{"compound": "Ga₂Hf₅N₃", "space_group": "R3̄m", "method": "DFT-PBEsol", "bulk modulus [GPa]": 186}
{"compound": "Pr₃UN₄", "space_group": "P2/c", "method": "r2SCAN+rVV10", "formation energy [eV per atom]": -1.6}
{"compound": "NaScGe2O6", "space_group": "C2/c", "method": "TASK", "calculated excess of the least direct gap over the band gap in TASK [eV]": 0.05}
{"compound": "AgZnInSe₃", "space_group": "Cm", "method": "r2SCAN+rVV10", "net magnetic moment [μB per atom]": 0.0}
{"compound": "CdAlSbTe", "space_group": "R3m", "method": "r2SCANh", "net magnetic moment [μB per atom]": 0.0}
{"compound": "RaHfO₃", "space_group": "Pm3̄m", "method": "DFT (r2SCAN)", "density [g/cm³]": 10.01, "energy above competing phases [meV/atom]": -55, "cohesive energy [eV/atom]": 6.84}
{"compound": "ZnIn₂GeN₄", "space_group": "I4̄2m", "system": "Ca at the In position (Ca(In))", "method": "the study of a defect (r2SCAN, against HSE06's band edges, with one trapped carrier's self-interaction removed)", "defect's formation energy in mid-gap, under the growth that favours it [eV]": 2.68}
{"compound": "Fe2Pt3", "space_group": "Fdd2", "system": "(100) surface", "method": "RPBE", "adsorption energy of H by RPBE [eV]": -0.27}
{"compound": "Mg₁₅Hf₄₈FeN₁₆", "space_group": "Fmm2", "method": "DFT-PBEsol", "density [g/cm³]": 11.08, "energy above competing phases [meV/atom]": 100, "states at Fermi level [per eV per atom]": 0.55}
{"compound": "Cu9Au2Ge", "space_group": "P4/mmm", "method": "DFT (r2SCAN)", "density [g/cm³]": 11.23, "energy above competing phases [meV/atom]": 14, "cohesive energy [eV/atom]": 3.82, "states at Fermi level [per eV per atom]": 0.30}
{"compound": "CuHg₈Zn₇O₁₆", "space_group": "C2/m", "method": "r2SCANh", "remark": "the magnetic order is undecided", "largest atomic moment [μB]": 0.73, "magnetisation [T]": 0.00}
{"compound": "Ta3SeI3Br4", "space_group": "P3m1", "method": "DD-r2SCANH with spin-orbit coupling", "excess of the least direct gap over the band gap by DD-r2SCANH [eV]": 0.01}
{"compound": "cubic MgZrF₆", "method": "hybrid DFT (HSE06)", "calculated band gap [eV]": 9.2}
{"compound": "Fe4CoSiB2", "space_group": "I4/mcm", "system": "(001) surface", "method": "DFT (r2SCAN)", "work function [eV]": 4.6}
{"compound": "chalcopyrite AgGaSe₂", "experiment": "density = 5.84 g/cm³ (chalcopyrite, X-ray), cohesive energy = 3.651 eV per atom (mass spectrometry)", "method": "DFT (r2SCAN)", "density [g/cm³]": 5.60, "cohesive energy [eV/atom]": 3.23}
{"compound": "ordered LiTa₀.₅Nb₀.₅O₃", "space_group": "R3", "system": "H interstitial defect (Hᵢ)", "method": "the study of a defect in HSE06 (with r2SCAN's lattice and size correction)", "defect's acceptor level by HSE06, above the valence-band top [eV]": 4.72, "defect's deepest level by HSE06, from the nearer band edge [eV]": 0.84, "interstitial hydrogen's donor level below the conduction-band bottom, by HSE06 [eV]": 0.84, "formation energy of interstitial H⁺ at the valence-band top, from H2 gas, by HSE06 [eV]": -2.67}